| Formula | Space group | System | Functional | Result |
|---|---|---|---|---|
| WSi2 | I4/mmm | Ge migration by the interstitial mechanism | r2SCAN meta-GGA | magnetic moment of Ge (at the transition state) 0 μB; relaxation volume (at the transition state) 28.9 Å³; shortest Ge-W distance (at the transition state) 2.61 Å; shortest Ge-Si distance (at the transition state) 2.63 Å |
| ZrC | Fm-3m | Ge migration by the vacancy mechanism, on C's site, paired with a vacancy of C | r2SCAN meta-GGA | magnetic moment of Ge (in the lowest state) 0 μB; relaxation volume (in the lowest state) 14.4 Å³; shortest Ge-Zr distance (in the lowest state) 2.51 Å |